Formula & Symmetry & Functional & Theoretical VBM–CBM gap [eV] \\
\hline
rhombohedral KPbF3 & R3c & an optimally tuned hybrid with spin-orbit coupling & 6.75 \\